We ran RPBE on rescaled r2SCAN geometries on the C-F pair (interstitial C and F on Cu's site) in Cu (space group Fm-3m) (108-site supercell, 3.57 Å apart, sharing 1 host neighbour, C beside 6 Cu) (remark: not checked against measurements) and found that its binding energy (positive if they attract) is 0.025 eV.

When the F-H complex (off-center substitutional F at the Al site, interstitial H) in Al (space group Fm-3m, no. 225) (2.66 Å pair in a 108-site cell, first shells of 3 Al for F and 4 Al for H, 1 host atom common to both) is calculated with r²SCAN (remark: not checked against measurements; may include binding to the vacancy beside F; the interaction reaches far, so further shells and periodic images may matter), the binding energy (positive if they attract) is 0.030 eV.